First-principles data

MoTe2, sheet, +2% uniaxial strain in its plane, at right angles to a shortest lattice vector, other dimensions held by DFT (PBE) (remark: doubtful) -> density of states within about 0.2 eV of the Fermi level 0.227 states/eV per atom
hexagonal Ag4CuAl5 (P-6m2, no. 187) by r²SCAN+D4 -> density of states within about 0.2 eV of the Fermi level 0.236 states/eV per atom
monoclinic ordered PtGe0.5Si0.5 (P21/m, no. 11), on the lattice of Ni2GeSi by optB88-vdW -> density of states within about 0.2 eV of the Fermi level 0.213 states/eV per atom
orthorhombic MoAg (Cmmm, no. 65), -3% uniaxial strain along [100] by DFT (PBEsol) -> density of states within about 0.2 eV of the Fermi level 0.665 states/eV per atom, mean Fermi velocity 5.627 10⁵ m/s